DFT results

ordered Zn0.5Cd0.5GeN2 in Pc by evGW0@PBEsol -> calculated band gap 2.58 eV
Pb6S5 in C2/m, (110) surface, 11.8 Å film by PBEsol -> vacuum work function 3.30 eV